Computed values

Compound & System & Method & Remark & Result \\
\hline
isolated P⁰–Cd⁰ atom pair & lowest-energy electronic solution found, classical scattering integral over the repulsive part of the pair potential, P impact on Cd at rest, energy as E_lab & scalar-relativistic r2SCAN & not checked against measurements & −(1/N)(dE/dx)_n at E = 128 eV 165 eV Å²; −(1/N)(dE/dx)_n at E = 383 eV 305 eV Å²; −(1/N)(dE/dx)_n at E = 1276 eV 532 eV Å²; −(1/N)(dE/dx)_n at E = 3827 eV 767 eV Å² \\
isolated Cs⁰–Ir⁰ atom pair & lowest-energy electronic solution found, classical scattering integral over the repulsive part of the pair potential, Cs impact on Ir at rest, energy as E_lab & scalar-relativistic r2SCAN & not checked against measurements & −(1/N)(dE/dx)_n at E = 169 eV 462 eV Å²; −(1/N)(dE/dx)_n at E = 507 eV 936 eV Å²; −(1/N)(dE/dx)_n at E = 1691 eV 1840 eV Å²; −(1/N)(dE/dx)_n at E = 5074 eV 3090 eV Å² \\
isolated Zn⁰–Ru⁰ atom pair & lowest-energy electronic solution found, classical scattering integral over the repulsive part of the pair potential, Ru impact on Zn at rest, energy as E_lab & scalar-relativistic r2SCAN & not checked against measurements & −(1/N)(dE/dx)_n at E = 255 eV 498 eV Å²; −(1/N)(dE/dx)_n at E = 764 eV 938 eV Å²; −(1/N)(dE/dx)_n at E = 2546 eV 1730 eV Å²; −(1/N)(dE/dx)_n at E = 7638 eV 2830 eV Å² \\
isolated B⁰–Tl⁰ atom pair & lowest-energy electronic solution found, classical scattering integral over the repulsive part of the pair potential, Tl impact on B at rest, energy as E_lab & scalar-relativistic r2SCAN & not checked against measurements & −(1/N)(dE/dx)_n at E = 1991 eV 534 eV Å²; −(1/N)(dE/dx)_n at E = 5972 eV 928 eV Å²; −(1/N)(dE/dx)_n at E = 19907 eV 1500 eV Å²; −(1/N)(dE/dx)_n at E = 59720 eV 2020 eV Å² \\
an isolated pair of neutral Al and Nb atoms & lowest electronic state found, classical scattering by the repulsive part of the potential, Al striking Nb at rest, by laboratory energy & scalar-relativistic r2SCAN & not checked against measurements & −(1/N)(dE/dx)_n at E = 129 eV 170 eV Å²; −(1/N)(dE/dx)_n at E = 387 eV 294 eV Å²; −(1/N)(dE/dx)_n at E = 1290 eV 470 eV Å²; −(1/N)(dE/dx)_n at E = 3871 eV 667 eV Å² \\
isolated C⁰–Ru⁰ atom pair & lowest-energy electronic solution found, classical scattering integral over the repulsive part of the pair potential, Ru impact on C at rest, energy as E_lab & scalar-relativistic r2SCAN & not checked against measurements & −(1/N)(dE/dx)_n at E = 941 eV 411 eV Å²; −(1/N)(dE/dx)_n at E = 2824 eV 766 eV Å²; −(1/N)(dE/dx)_n at E = 9415 eV 1230 eV Å²; −(1/N)(dE/dx)_n at E = 28244 eV 1620 eV Å² \\
an isolated pair of neutral N and Ag atoms & lowest electronic state found, classical scattering by the repulsive part of the potential, Ag striking N at rest, by laboratory energy & scalar-relativistic r2SCAN & not checked against measurements & −(1/N)(dE/dx)_n at E = 870 eV 460 eV Å²; −(1/N)(dE/dx)_n at E = 2610 eV 821 eV Å²; −(1/N)(dE/dx)_n at E = 8701 eV 1390 eV Å²; −(1/N)(dE/dx)_n at E = 26103 eV 1860 eV Å² \\
isolated Ru⁰–Ba⁰ atom pair & lowest-energy electronic solution found, classical scattering integral over the repulsive part of the pair potential, Ba impact on Ru at rest, energy as E_lab & scalar-relativistic r2SCAN & not checked against measurements & −(1/N)(dE/dx)_n at E = 236 eV 591 eV Å²; −(1/N)(dE/dx)_n at E = 708 eV 1200 eV Å²; −(1/N)(dE/dx)_n at E = 2359 eV 2290 eV Å²; −(1/N)(dE/dx)_n at E = 7076 eV 3720 eV Å² \\
isolated Ar⁰–Lu⁰ atom pair & lowest-energy electronic solution found, classical scattering integral over the repulsive part of the pair potential, Lu impact on Ar at rest, energy as E_lab & scalar-relativistic r2SCAN & not checked against measurements & −(1/N)(dE/dx)_n at E = 538 eV 699 eV Å²; −(1/N)(dE/dx)_n at E = 1614 eV 1260 eV Å²; −(1/N)(dE/dx)_n at E = 5380 eV 2210 eV Å²; −(1/N)(dE/dx)_n at E = 16140 eV 3450 eV Å² \\
an isolated pair of neutral Ga and Sn atoms & lowest electronic state found, classical scattering by the repulsive part of the potential, Ga striking Sn at rest, by laboratory energy & scalar-relativistic r2SCAN & not checked against measurements & −(1/N)(dE/dx)_n at E = 159 eV 330 eV Å²; −(1/N)(dE/dx)_n at E = 476 eV 641 eV Å²; −(1/N)(dE/dx)_n at E = 1587 eV 1180 eV Å²; −(1/N)(dE/dx)_n at E = 4762 eV 1860 eV Å² \\
isolated Rh⁰–Hg⁰ atom pair & lowest-energy electronic solution found, classical scattering integral over the repulsive part of the pair potential, Rh impact on Hg at rest, energy as E_lab & scalar-relativistic r2SCAN & not checked against measurements & −(1/N)(dE/dx)_n at E = 151 eV 375 eV Å²; −(1/N)(dE/dx)_n at E = 454 eV 732 eV Å²; −(1/N)(dE/dx)_n at E = 1513 eV 1420 eV Å²; −(1/N)(dE/dx)_n at E = 4539 eV 2400 eV Å² \\
an isolated pair of neutral Pd and Pt atoms & lowest electronic state found, classical scattering by the repulsive part of the potential, Pt striking Pd at rest, by laboratory energy & scalar-relativistic r2SCAN & not checked against measurements & −(1/N)(dE/dx)_n at E = 283 eV 676 eV Å²; −(1/N)(dE/dx)_n at E = 850 eV 1350 eV Å²; −(1/N)(dE/dx)_n at E = 2833 eV 2650 eV Å²; −(1/N)(dE/dx)_n at E = 8499 eV 4530 eV Å² \\
isolated C⁰–I⁰ atom pair & lowest-energy electronic solution found, classical scattering integral over the repulsive part of the pair potential, I impact on C at rest, energy as E_lab & scalar-relativistic r2SCAN & not checked against measurements & −(1/N)(dE/dx)_n at E = 1157 eV 563 eV Å²; −(1/N)(dE/dx)_n at E = 3470 eV 941 eV Å²; −(1/N)(dE/dx)_n at E = 11566 eV 1470 eV Å²; −(1/N)(dE/dx)_n at E = 34697 eV 1890 eV Å² \\
an isolated pair of neutral F and S atoms & lowest electronic state found, classical scattering by the repulsive part of the potential, S striking F at rest, by laboratory energy & scalar-relativistic r2SCAN & not checked against measurements & −(1/N)(dE/dx)_n at E = 269 eV 257 eV Å²; −(1/N)(dE/dx)_n at E = 806 eV 464 eV Å²; −(1/N)(dE/dx)_n at E = 2688 eV 660 eV Å²; −(1/N)(dE/dx)_n at E = 8063 eV 789 eV Å² \\
an isolated pair of neutral Co and Cd atoms & lowest electronic state found, classical scattering by the repulsive part of the potential, Co striking Cd at rest, by laboratory energy & scalar-relativistic r2SCAN & not checked against measurements & −(1/N)(dE/dx)_n at E = 152 eV 295 eV Å²; −(1/N)(dE/dx)_n at E = 457 eV 546 eV Å²; −(1/N)(dE/dx)_n at E = 1524 eV 981 eV Å²; −(1/N)(dE/dx)_n at E = 4573 eV 1600 eV Å² \\
an isolated pair of neutral Ba and Hf atoms & lowest electronic state found, classical scattering by the repulsive part of the potential, Ba striking Hf at rest, by laboratory energy & scalar-relativistic r2SCAN & not checked against measurements & −(1/N)(dE/dx)_n at E = 177 eV 506 eV Å²; −(1/N)(dE/dx)_n at E = 531 eV 974 eV Å²; −(1/N)(dE/dx)_n at E = 1769 eV 1850 eV Å²; −(1/N)(dE/dx)_n at E = 5308 eV 3120 eV Å² \\
isolated Ne⁰–Lu⁰ atom pair & lowest-energy electronic solution found, classical scattering integral over the repulsive part of the pair potential, Lu impact on Ne at rest, energy as E_lab & scalar-relativistic r2SCAN & not checked against measurements & −(1/N)(dE/dx)_n at E = 967 eV 582 eV Å²; −(1/N)(dE/dx)_n at E = 2901 eV 1030 eV Å²; −(1/N)(dE/dx)_n at E = 9670 eV 1800 eV Å²; −(1/N)(dE/dx)_n at E = 29011 eV 2690 eV Å² \\
isolated Rb⁰–Nb⁰ atom pair & lowest-energy electronic solution found, classical scattering integral over the repulsive part of the pair potential, Rb impact on Nb at rest, energy as E_lab & scalar-relativistic r2SCAN & not checked against measurements & −(1/N)(dE/dx)_n at E = 192 eV 479 eV Å²; −(1/N)(dE/dx)_n at E = 576 eV 889 eV Å²; −(1/N)(dE/dx)_n at E = 1920 eV 1560 eV Å²; −(1/N)(dE/dx)_n at E = 5760 eV 2430 eV Å² \\
isolated Ca⁰–Mn⁰ atom pair & lowest-energy electronic solution found, classical scattering integral over the repulsive part of the pair potential, Mn impact on Ca at rest, energy as E_lab & scalar-relativistic r2SCAN & not checked against measurements & −(1/N)(dE/dx)_n at E = 237 eV 351 eV Å²; −(1/N)(dE/dx)_n at E = 711 eV 628 eV Å²; −(1/N)(dE/dx)_n at E = 2371 eV 1120 eV Å²; −(1/N)(dE/dx)_n at E = 7112 eV 1610 eV Å² \\
isolated Y⁰–La⁰ atom pair & lowest-energy electronic solution found, classical scattering integral over the repulsive part of the pair potential, La impact on Y at rest, energy as E_lab & scalar-relativistic r2SCAN & not checked against measurements & −(1/N)(dE/dx)_n at E = 256 eV 691 eV Å²; −(1/N)(dE/dx)_n at E = 769 eV 1300 eV Å²; −(1/N)(dE/dx)_n at E = 2562 eV 2330 eV Å²; −(1/N)(dE/dx)_n at E = 7687 eV 3750 eV Å² \\
an isolated pair of neutral Ne and Ge atoms & lowest electronic state found, classical scattering by the repulsive part of the potential, Ge striking Ne at rest, by laboratory energy & scalar-relativistic r2SCAN & not checked against measurements & −(1/N)(dE/dx)_n at E = 460 eV 424 eV Å²; −(1/N)(dE/dx)_n at E = 1380 eV 763 eV Å²; −(1/N)(dE/dx)_n at E = 4599 eV 1200 eV Å²; −(1/N)(dE/dx)_n at E = 13797 eV 1630 eV Å² \\
isolated Sb⁰–Ba⁰ atom pair & lowest-energy electronic solution found, classical scattering integral over the repulsive part of the pair potential, Sb impact on Ba at rest, energy as E_lab & scalar-relativistic r2SCAN & not checked against measurements & −(1/N)(dE/dx)_n at E = 189 eV 595 eV Å²; −(1/N)(dE/dx)_n at E = 566 eV 1100 eV Å²; −(1/N)(dE/dx)_n at E = 1887 eV 2020 eV Å²; −(1/N)(dE/dx)_n at E = 5660 eV 3220 eV Å² \\
isolated Ti⁰–La⁰ atom pair & lowest-energy electronic solution found, classical scattering integral over the repulsive part of the pair potential, Ti impact on La at rest, energy as E_lab & scalar-relativistic r2SCAN & not checked against measurements & −(1/N)(dE/dx)_n at E = 134 eV 229 eV Å²; −(1/N)(dE/dx)_n at E = 403 eV 428 eV Å²; −(1/N)(dE/dx)_n at E = 1345 eV 750 eV Å²; −(1/N)(dE/dx)_n at E = 4034 eV 1170 eV Å² \\
isolated P⁰–Zn⁰ atom pair & lowest-energy electronic solution found, classical scattering integral over the repulsive part of the pair potential, Zn impact on P at rest, energy as E_lab & scalar-relativistic r2SCAN & not checked against measurements & −(1/N)(dE/dx)_n at E = 311 eV 410 eV Å²; −(1/N)(dE/dx)_n at E = 933 eV 730 eV Å²; −(1/N)(dE/dx)_n at E = 3111 eV 1260 eV Å²; −(1/N)(dE/dx)_n at E = 9332 eV 1770 eV Å² \\